When a (031)-oriented surface of orthorhombic Ta10Ga5GeC2 in Pmma, no. 51 is calculated with r²SCAN, the specific surface energy is 2.39 J/m^2.
When a (021)-oriented surface of orthorhombic GeF2 in P212121, no. 19 is calculated with r²SCAN+D4, the specific surface energy is 0.24 J/m^2.
We ran r²SCAN+rVV10 on a (201)-oriented surface of monoclinic PbSn2GeTe4 in Cm, no. 8 and found that its specific surface energy is 0.39 J/m^2.
We ran r²SCAN on a (10-14)-oriented surface of rhombohedral Mn2GaCr3Se8 in R-3m, no. 166 (remark: may be polar) and found that its specific surface energy is 0.72 J/m^2.
When a (112)-oriented surface of tetragonal Zn2SnSiN4 in I-4, no. 82 is calculated with r²SCAN (remark: may be polar), the specific surface energy is 2.38 J/m^2.
We ran r²SCAN+rVV10 on a (21-30)-oriented surface of hexagonal Pb4Bi3 in P63/m, no. 176 and found that its specific surface energy is 0.43 J/m^2.
When a (201)-oriented surface of tetragonal K2CuV2O7 in P-421m, no. 113 is calculated with r²SCAN+rVV10, the specific surface energy is 0.52 J/m^2.
When a (211)-oriented surface of cubic ScCo4Cd in F-43m, no. 216 is calculated with r²SCAN, the specific surface energy is 1.99 J/m^2.
We ran GGA-PBEsol on a (01-15)-oriented surface of rhombohedral Ti2CoRu2IrAl2 in R3m, no. 160 (no spin) and found that its specific surface energy is 3.01 J/m^2.
We ran r²SCAN on a (131)-oriented surface of monoclinic Sc3CS2 in C2/m, no. 12 and found that its specific surface energy is 0.88 J/m^2.
When a (0001)-oriented surface of rhombohedral Na3AlNb2O6 in R-3m, no. 166 is calculated with r²SCAN (remark: may be polar), the specific surface energy is 1.99 J/m^2.
When the (11-1) surface of Cs2HgSiTe4 in C2/c is calculated with r²SCAN+rVV10 (remark: perhaps lowered by a distortion), the specific surface energy is 0.25 J/m^2.